compound, case, theory, magnetization M [μB per atom]
WRh2Co, "thin (100)-oriented layer, approximately 8 Å in thickness, {0001}-oriented in the parent hexagonal frame, molybdenum in place of the outermost cobalt", HSE06, 0.27